Calculated properties

MACE-MPA-0+D3(BJ) (machine-learned potential) gives a neutral Ba vacancy in tetragonal BaYF5 (#123) (28 atoms per supercell, pure elements as reference) a formation energy E_f of 12.68 eV.

r2SCAN meta-GGA gives a neutral Ir-on-Ru antisite defect in tetragonal TiRuIrSn (#119) (32 atoms per supercell, pure elements as reference) a formation energy E_f of -0.14 eV.

PET-OMat-S (machine-learned potential) predicts that a neutral Cu-on-Pd antisite (next to 2 Cu, 8 Pd and 2 Zn) in Pd6CuZn2 (Fmmm) (27-atom cell, from the pure elements) has a formation energy E_f of 0.21 eV.

r2SCAN meta-GGA gives a neutral Ga vacancy (next to 2 As and 2 N) in monoclinic Ga2NAs (#8) (32 atoms per supercell, pure elements as reference) a formation energy E_f of 1.30 eV.

DFT-LDA gives a neutral Sc-on-Zn antisite defect in tetragonal Sc2Zn2Sn (#127) (30 atoms per supercell, pure elements as reference) (remark: doubtful: it includes the strain energy of another functional's geometry) a formation energy E_f of 1.32 eV.

DFT-LDA gives a neutral native Sn interstitial in monoclinic Ni7Sn8 (#10) (30-atom supercell, Ni-rich conditions) (remark: doubtful: it includes the strain energy of another functional's geometry) a formation energy E_f of 2.00 eV.

DFT (PBEsol) gives a neutral Se vacancy (next to 1 Hf and 2 Ti) in a sheet of HfTiVSe6 (27 atoms per supercell, pure elements as reference) a formation energy E_f of 1.70 eV.

r2SCAN meta-GGA gives a neutral In-on-Ga antisite (site 2 of 3) in In3Ga3AlSb7 (Cm) (42-atom cell, from the pure elements) a formation energy E_f of -0.08 eV.